Calculations on AuCuZr2 in Pmma with r2SCAN meta-GGA yield a wavelength of the dip in R(λ) of 700 nm and a reflectance at the dip of 50 %. With r2SCAN+rVV10, we obtain for Ge3Te4 in R-3m a wavelength of the dip in R(λ) of 480 nm and a reflectance at the dip of 54 %. With r2SCAN meta-GGA, we obtain for AuCuZr4 in P4/mmm a wavelength of the dip in R(λ) of 600 nm and a reflectance at the dip of 55 %. Calculations on Sr3Pt2Si4 in C2/m with r2SCAN meta-GGA yield a wavelength of the dip in R(λ) of 410 nm and a reflectance at the dip of 33 %.